## ZrHfBa2S6 (space group Fm-3m, #225)
DFT-HSE06 results
optical permittivity ε_opt: 7.55
optical refractive index: 2.75
birefringence Δn: 0.000
reflectivity below the band gap: 0.218
electronic polarisability: 40.8 Å³ per formula unit